DFT results

crystal, symmetry, case, theory, remark, result
SiC, P63mc, "Ni on Si's site at the threading edge (a-type) dislocation, 4H polytype, Burgers vector 1/3⟨11-20⟩, line along [0001], glide plane (1-100), lowest core structure found, one defect per 10.1 Å of line", DFT (r2SCAN), -, "distance from Ni to its nearest atom (in the bulk, charge -1) 1.97 Å; Löwdin charge of Ni (in the bulk, charge -1) 1.12 e; Hirshfeld moment of Ni (in the bulk, charge -1) 1.58 μB"
GaAs, F-43m, "Ga-site Ni at a perfect 60° dislocation with Ga core, Burgers vector 1/2⟨110⟩, line along ⟨110⟩, glide plane (111), core structure: glide set, with a 5/7 ring and a single period, one defect per 16.0 Å of line", DFT (r2SCAN), -, "distance from Ni to its nearest atom (in the bulk, charge -1) 2.35 Å; Löwdin charge of Ni (in the bulk, charge -1) 0.81 e; Hirshfeld moment of Ni (in the bulk, charge -1) 1.25 μB"
added Ni atom in a-Si2N2O, -, "for q = -1, averaged over cells with only the lowest-energy site of each counted", DFT (r2SCAN), this method missed its lab check; a learned potential made the glass; the guest binds to a flaw of the glass in some cells, distance from Ni to its nearest atom 2.02 Å
added Ni atom in a-Zr2Al2O7, -, "for q = +2, averaged over cells with only the lowest-energy site of each counted", DFT (r2SCAN), this method missed its lab check; a learned potential made the glass, distance from Ni to its nearest atom 1.98 Å
added Ni atom in a-Al2SiO5, -, "for q = +2, averaged over cells with only the lowest-energy site of each counted", DFT (r2SCAN), this method missed its lab check; a learned potential made the glass, distance from Ni to its nearest atom 1.96 Å
single Ni impurity atom in glassy SiO2 with 1 OH group to 6 Si, -, "for q = -1, averaged over cells with only the lowest-energy site of each counted", DFT (r2SCAN), this method missed its lab check; the glass is a bond-switching model, distance from Ni to its nearest atom 1.60 Å
Ag, Fm-3m, "nickel replacing silver at the pure edge (1/2)⟨110⟩ dislocation, b = 1/2⟨110⟩, line direction ⟨112⟩, slip plane (111), defect spacing of 9.9 Å along the line", DFT-PBEsol, -, distance from Ni to its nearest atom (at the core) 2.64 Å; Löwdin charge of Ni (at the core) 0.04 e; distance of its best site from the core's centre 5.5 Å; excess Voronoi volume of its best site in the clean core -2.0 %
single interstitial Ni atom in a-SiOCN:H with 11% H, -, "for q = -1, averaged over cells with only the lowest-energy site of each counted", DFT (r2SCAN), this method missed its lab check; the glass is a bond-switching model, distance from Ni to its nearest atom 1.84 Å